Computed values

Q: What does r2SCAN give for cubic NiCuZnAl(110) surface (space group No. 216)?
A: The molecular H2 adsorption energy (DFT, r2SCAN) is -0.14 eV.

Q: What does r2SCAN give for hexagonal PtCu2Si3(10-10) surface (space group No. 194)?
A: The surface formation energy is 0.02 J/m^2.

Q: What does HSE06 give for defect chalcopyrite ZnAl2Se4?
A: The calculated min. direct gap is 3.36 eV and the calculated energy gap including spin-orbit interaction is 3.22 eV.
As measured, it has a band gap of 3.5 eV (single crystal, 298 K) and a band gap of 3.68 eV (single crystal, 10 K, direct, from A exciton series limit, E||c, excitonic reflection spectra).

Q: What does r2SCAN+rVV10 give for fluorite-type HgF2?
A: The shear modulus is 20 GPa and the Young's modulus E is 57 GPa.

Q: What does the study of doping limits (r2SCAN, against HSE06's band edges) give for hexagonal DyCuO2 (space group No. 194)?
A: The n-type dopability limit below the conduction-band minimum (CBM) is 1.78 eV, the p-type pinning energy relative to the VBM is -0.01 eV and the doping limit (lesser of n-type and p-type) is -0.01 eV.

Task: estimate the HSE06 result for cubic ScAl3N4 (space group No. 221).
Answer: calculated min. direct gap 3.40 eV, density ρ 4.14 g cm⁻³ and signed distance to the hull of all other phases (positive above) 283 meV atom⁻¹

Q: What does r2SCAN+U give for monoclinic CrWO4(111) surface (space group No. 14)?
A: The surface formation energy is 1.25 J/m^2.

Q: What does r2SCAN give for monoclinic Zr2Nb2C3 (space group No. 12)?
A: The shear modulus is 140 GPa and the Young's modulus E is 343 GPa.

Q: What does r2SCAN+rVV10 give for trigonal Nb3Mo18Tc4S47 (space group No. 157)?
A: The formation enthalpy is -0.96 eV/atom.

Task: estimate the r2SCAN result for cubic ZrTiCo2 (space group No. 225).
Answer: shear modulus 69 GPa and Young's modulus E 179 GPa

Q: What does r2SCAN give for orthorhombic In2TaNbO6 (space group No. 44)?
A: The calculated min. direct gap is 0.70 eV.

Q: What does r2SCAN+rVV10 give for orthorhombic NaPtGa2(011) surface (space group No. 62)?
A: The vacuum work function is 3.25 eV.

Task: estimate the r2SCAN+rVV10 result for tetragonal Mg2RhCuSb2(112) surface (space group No. 122).
Answer: surface formation energy 1.21 J/m^2

Task: estimate the HSE06 result for rhombohedral TlMn15S15Cl (space group No. 160).
Answer: formation enthalpy -1.08 eV/atom

Q: What does r2SCAN+rVV10 give for hexagonal MoB4 (space group No. 194)?
A: The density ρ is 5.63 g cm⁻³, the cohesive energy is 6.51 eV/atom and the total density of states (TDOS) at EF is 0.115 per eV per atom.
When it is measured, the density is 6.176 g/cm³.

Q: What does r2SCAN+rVV10 give for trigonal CsHf11Bi3 (space group No. 164)?
A: The density ρ is 11.39 g cm⁻³, the signed distance to the hull of all other phases (positive above) is 7 meV atom⁻¹, the cohesive energy is 5.63 eV/atom and the total density of states (TDOS) at EF is 0.52 per eV per atom.

Task: estimate the r2SCAN+rVV10 result for orthorhombic MgNiGa2(010) surface (space group No. 63) (no spin).
Answer: vacuum work function 3.44 eV

Task: estimate the r2SCAN result for tetragonal Mg2Pt4Si(111) surface (space group No. 123).
Answer: vacuum work function 4.59 eV

Task: estimate the r2SCAN+rVV10 result for orthorhombic NdBCTe (space group No. 64).
Answer: volume 18.7 Å³/atom

Q: What does r2SCAN give for hexagonal ScPt (space group No. 194)?
A: The formation enthalpy is -1.22 eV/atom.
In the lab, ScPt (phase not stated) shows a formation enthalpy of -209.6 kJ/mol (298 K, high temperature calorimetry).

Task: estimate the r2SCAN result for tetragonal KPtGa6 (space group No. 123) (face: (1 0 0)).
Answer: minimum surface energy among terminations of the (100) plane 0.55 J/m^2

Task: estimate the r2SCAN result for rhombohedral Hf3WC4 (space group No. 166).
Answer: shear modulus 210 GPa and Young's modulus E 503 GPa

Task: estimate the r2SCAN+rVV10 result for monoclinic SbP6 (space group No. 12) (remark: with most of the surface rearranged).
Answer: mean specific surface energy of the Wulff polyhedron 0.37 J/m^2, Wulff area ratio A_{hkl}/A_total for the dominant form 34 %, flatness of the equilibrium crystal habit 1.99, Wulff shape elongation 1.8, equilibrium crystal shape (ECS) sphericity Ψ 0.74 and nanoparticle formation energy (size 5 nm) 0.121 eV/atom

Task: estimate the r2SCAN result for Ti3B16O6N16 (space group P-3).
Answer: volume 10.0 Å³/atom